Calculated properties

When the reactant complex of the gas-phase insertion RhCl(CO)2 + SiCl2 → Rh(SiCl3)(CO)2 (singlet) is calculated with ωB97M-V//ωB97X-D3(BJ) (remark: not checked against measurements), the enthalpy relative to the separated reactants at 298 K is -143.4 kJ mol⁻¹.